DFT results

Q: What does r2SCAN+rVV10 give for the reaction MoOCl4 → MoOCl3* + Cl* (dissociative adsorption) on Ru(0001) clean surface (slab model with a 1.01 nm² lateral cell) (remark: not checked against measurements)?
A: The reaction energy (from the separated reactants to the product, at the best site found) is -5.84 eV.

Q: What does r2SCAN+rVV10//rev-vdW-DF2 give for the Langmuir–Hinshelwood step cyclo[C(CHCH2)CHCHCHCH](a) + O(a) → cyclo[C(CHCH)CHCHCHCH](a) + OH(a) over Mo(110) (remark: not checked against measurements)?
A: The reaction energy (each species adsorbed separately) is 0.72 eV.